Calculated properties

r2SCAN+rVV10 run on tetragonal Ba4C7 [#122] finished: E_form = -0.12 eV/atom
MS2 run on MgZr2TiN4 [R-3m] finished: E_form = -1.63 eV/atom
r2SCAN+rVV10 run on LiScHfZrS6 [C2] finished: E_form = -1.89 eV/atom
DFT (r2SCAN) run on trigonal Ni3Pt13Cu2 [#162] finished: E_form = -0.11 eV/atom
DFT (r2SCAN) run on Mg3InTe4 [Pm-3m] finished: E_form = -0.81 eV/atom
DFT (r2SCAN) run on triclinic Zn5Ga10Ge5As6P14 [#1] finished: E_form = -0.38 eV/atom
HSE06+D3 run on triclinic CuIn4SbF20 [#2] finished: E_form = -2.36 eV/atom
DFT (r2SCAN) run on tetragonal Nd9Pt26B10 [#139] finished: E_form = -0.92 eV/atom
r2SCAN+rVV10 run on monoclinic Cs2Mg25H52 [#12] finished: E_form = -0.27 eV/atom
DFT (r2SCAN) run on tetragonal Ce6Pd16Al7 [#107] finished: E_form = -0.78 eV/atom
DFT (r2SCAN) run on rhombohedral Th9In2As8 [#166] finished: E_form = -1.38 eV/atom
DFT (r2SCAN) run on RuPSe [P21/c] finished: E_form = -0.70 eV/atom
r2SCAN+rVV10 run on α-HgS finished: E_form = -0.24 eV/atom; vs expt.: formation enthalpy = -58.2 kJ/mol (298 K, red form)
DFT (r2SCAN) run on Ti8P9 [P-3m1] finished: E_form = -1.20 eV/atom
DFT (r2SCAN) run on K2OsO4 [I4/mmm], no spin finished: E_form = -1.49 eV/atom
r2SCAN+rVV10 run on monoclinic KSc3In2Se2S4 [#12] finished: E_form = -1.65 eV/atom
r2SCAN+rVV10 run on tetragonal ordered In0.5Ga0.5S [#140] finished: E_form = -0.73 eV/atom
DFT (r2SCAN) run on trigonal AlGeP [#156] finished: E_form = -0.43 eV/atom
DFT (r2SCAN) run on cubic Al32AsP31 [#215] finished: E_form = -0.74 eV/atom
DFT (r2SCAN) run on NiPt3Al4 [R3] finished: E_form = -0.99 eV/atom
r2SCANh run on K3Mn2H2Cl5 [Immm] finished: E_form = -1.54 eV/atom
r2SCAN+rVV10 run on Ta14W2Sb [I4/mmm] finished: E_form = -0.01 eV/atom
hybrid DFT (HSE06) run on monoclinic B3Se2S [#12] finished: E_form = -0.32 eV/atom
HSEsol run on triclinic Ag4CuCd7In4Se15At [#1] finished: E_form = -0.58 eV/atom